formula & symmetry & method & mean electron effective mass [m_e] \\
\hline
AgSbF4 & P4/mmm & TASK & 0.54 \\